Calculated properties

Compound & Space group & System & Method & Remark & Result \\
\hline
Rb$_{2}$TbYO$_{4}$ & No. 164 & O vacancy, 2d site at (1/3, 2/3, 0.59) & HSE06 hybrid DFT & further charges may be stable; 4f levels left out & transition level ε(2+/+) measured from the VBM 2.56 eV; transition level ε(2+/+) measured down from the CBM 2.74 eV; transition level ε(+/0) measured from the VBM 4.09 eV; transition level ε(+/0) measured down from the CBM 1.21 eV \\
La2TiVO6 & P21/c & (010) surface, ending in O over O and La & r2SCAN+U & - & isotropic part of the surface stress tensor (positive for tension) 0.8 N/m \\